the aqueous cleavage of the Si-N bond of SiCl(OH)2-NHSiH3 (a cluster model of nitride with leftover Cl) by water (associative pathway in pure water, 3 extra explicit H2O) was studied in r²SCAN-D4/SMD//B3LYP-D4 (remark: this method missed its lab check; the change with temperature is unreliable; ωB97M-V's Si-N barriers are far below those from measured etch rates), where its log10 of the Eyring rate per bond in s⁻¹ (80 °C, in pure water) equals 4.3 and its log10 of the Eyring rate per bond in s⁻¹ (160 °C, in pure water) equals 4.1.
Within r²SCAN-D4/SMD//B3LYP-D4, the aqueous cleavage of the Si-Si bond of SiH(SiH3)2-SiH3 (a cluster model of silicon) by water (3 further explicit waters, in pure water, direct path with no adduct) (remark: this method missed its lab check; the change with temperature is unreliable) is found to have a log10 of the Eyring rate per bond in s⁻¹ (80 °C, in pure water) of -8.7 and a log10 of the Eyring rate per bond in s⁻¹ (160 °C, in pure water) of -6.1.
Within r²SCAN-D4/SMD//B3LYP-D4, the Si–N scission of a water-solvated silicon nitride cluster (Si(OH)₃-NHSiH₃) by HF in combination with the H₃O⁺ cation (associative reaction path, 1 M etchant as a preformed complex, 3 added explicit waters) (remark: this method missed its lab check; the change with temperature is unreliable; ωB97M-V's Si-N barriers are far below those from measured etch rates) is found to have a log10 of the Eyring rate per bond in s⁻¹ (80 °C, 1 mol/L of preassociated etchant) of 7.2.
Within LC-ωPBE-D3(BJ)/SMD//B3LYP-D4, the aqueous oxidation of the Ga-N bond of Ga(OH)2(H2O)-NH2 (a cluster model of GaN) by H2O2 (3 further explicit waters, etchant at 1 mol/L, multistep oxidation) (remark: this method missed its lab check; the change with temperature is unreliable; the metal has fewer neighbors than in many solids, so may react far more easily than its film; the metal may hold too few waters; ωB97M-V's barriers on metals are below measured ones) is found to have a log10 of the Eyring rate per bond in s⁻¹ (80 °C, 1 mol/L of etchant) of -16.6.
Si–Si oxidation in SiH₂(OH)–Si(OH)₃ (Si cluster model) by CH3COOOH(aq) (multistep oxidation in 1 M etchant with 3 extra explicit solvent waters) was studied in LC-ωPBE-D3(BJ)/SMD//B3LYP-D4 (remark: this method missed its lab check; the change with temperature is unreliable), where its log10 of the Eyring rate per bond in s⁻¹ (80 °C, 1 mol/L of etchant) equals -0.6.
the reaction of liquid water with Si(GeH₃)₂(SiH₃)-H (a cluster model of SiGe) that breaks the Si-H bond (associative pathway in pure water, 3 extra explicit H2O) was studied in LC-ωPBE-D3(BJ)/SMD//B3LYP-D4 (remark: this method missed its lab check; the change with temperature is unreliable), where its log10 of the Eyring rate per bond in s⁻¹ (80 °C, in pure water) equals -9.8 and its log10 of the Eyring rate per bond in s⁻¹ (160 °C, in pure water) equals -7.2.
Within DLPNO-CCSD(T)/CBS//B3LYP-D4 plus ωB97M-V/SMD solvation, Si-C bond breaking by HF₂⁻ in the water-solvated SiF₃-CH₃ cluster model of a low-permittivity organosilicate (1 further explicit water, etchant at 1 mol/L, associative path) (remark: this method missed its lab check; the change with temperature is unreliable; B3LYP-D4 and ωB97M-V disagree, so the saddle may be misplaced; with so few waters the separated reactants lie too high, so the etchant seems too reactive) is found to have a log10 of the Eyring rate per bond in s⁻¹ (80 °C, 1 mol/L of etchant) of -8.4.
the wet-chemical oxidation by aqueous H₂O₂ of the Si-Si bond of SiH(OH)-Si on a Si(100)-like edge of a 10-atom Si cage cluster passivated with H (multistep oxidation in 1 M etchant with 3 extra explicit solvent waters) was studied in ωB97M-V/C-PCM//B3LYP-D4 (remark: this method missed its lab check; the change with temperature is unreliable), where its log10 of the Eyring rate per bond in s⁻¹ (80 °C, 1 mol/L of etchant) equals -1.3.
the aqueous cleavage of the Si-N bond of Si(OH)3-NHSi(CH3)3 (a cluster model of SiCN) by HF2⁻ (3 further explicit waters, etchant at 1 mol/L, associative path) was studied in PBE0-D3(BJ)/SMD//B3LYP-D4 (remark: this method missed its lab check; the change with temperature is unreliable; ωB97M-V's Si-N barriers are far below those from measured etch rates), where its log10 of the Eyring rate per bond in s⁻¹ (80 °C, 1 mol/L of etchant) equals 3.9.
the acid attack by aqueous H₃O⁺ that hydrolyzes the Si-O bond of the Si oxynitride model cluster Si(NHSiH₃)₂(OH)-OSiH₃ (microsolvated by 3 extra waters, 1 mol/L etchant, associative route) was studied in r²SCAN-D4/SMD//B3LYP-D4 (remark: this method missed its lab check; the change with temperature is unreliable), where its log10 of the Eyring rate per bond in s⁻¹ (80 °C, 1 mol/L of etchant) equals 2.3 and its log10 of the Eyring rate per bond in s⁻¹ (160 °C, 1 mol/L of etchant) equals 2.1.
Within r²SCAN-D4/SMD//B3LYP-D4, the oxidative attack of aqueous HO₂⁻ on the Ge–Si bond of the Ge(SiH₃)(OH)₂–SiH₃ cluster model of SiGe (non-concerted oxidation, 1 mol dm⁻³ etchant, no further explicit water molecules) (remark: this method missed its lab check; the change with temperature is unreliable; with so few waters the separated reactants lie too high, so the etchant seems too reactive; ωB97M-V's barriers for Ge and SiGe are far above those from measured etch rates) is found to have a log10 of the Eyring rate per bond in s⁻¹ (80 °C, 1 mol/L of etchant) of 10.1.
Within LC-ωPBE-D3(BJ)/SMD//B3LYP-D4, the aqueous oxidation of the Si-Si bond of Si(SiH3)F2-SiH3 (a cluster model of silicon) by peracetic acid (3 further explicit waters, etchant at 1 mol/L, multistep oxidation) (remark: this method missed its lab check; the change with temperature is unreliable) is found to have a log10 of the Eyring rate per bond in s⁻¹ (80 °C, 1 mol/L of etchant) of 0.3.
Within ωB97M-V/C-PCM//B3LYP-D4, Ge-O bond cleavage in GeH₃-OH by H₃PO₄ in aqueous solution (microsolvated by 3 extra waters, 1 mol/L etchant, associative route) (remark: this method missed its lab check; the change with temperature is unreliable) is found to have a log10 of the Eyring rate per bond in s⁻¹ (80 °C, 1 mol/L of etchant) of 2.1 and a log10 of the Eyring rate per bond in s⁻¹ (160 °C, 1 mol/L of etchant) of 2.4.
Within LC-ωPBE-D3(BJ)/SMD//B3LYP-D4, the aqueous-phase oxidation of the silicon–germanium bond in SiH₂(GeH₃)-GeH₃ (a model cluster for SiGe) using H₂O₂ as the oxidant along with NH₃ (3 extra explicit H2O, preassociated etchant at 1 mol/L, multistep oxidation) (remark: this method missed its lab check; the change with temperature is unreliable; ωB97M-V's barriers for Ge and SiGe are far above those from measured etch rates) is found to have a log10 of the Eyring rate per bond in s⁻¹ (80 °C, 1 mol/L of preassociated etchant) of -5.6.
aqueous Sn-O scission with H₂O₂ as the etching species (no O-O cleavage, Sn(OH)₃-OSn(OH)₃ cluster for SnO₂) (3 extra explicit H2O, [etchant] = 1 M, incoming ligand coordinates to the metal first) was studied in PBE0-D3(BJ)/SMD//B3LYP-D4 (remark: this method missed its lab check; the change with temperature is unreliable; the metal has fewer neighbors than in many solids, so may react far more easily than its film; the metal may hold too few waters; ωB97M-V's barriers on metals are below measured ones; forms with a further bridge, which can be much lower, were left out), where its log10 of the Eyring rate per bond in s⁻¹ (80 °C, 1 mol/L of etchant) equals 6.0.
Si–O bond cleavage in Si(OH)₂F-OSi(OH)₃ (SiO₂ cluster model) by HF₂⁻ and NH₄⁺ in aqueous solution (associative reaction path, 1 M etchant as a preformed complex, 3 added explicit waters) was studied in r²SCAN-D4/SMD//B3LYP-D4 (remark: this method missed its lab check; the change with temperature is unreliable), where its log10 of the Eyring rate per bond in s⁻¹ (80 °C, 1 mol/L of preassociated etchant) equals 5.9.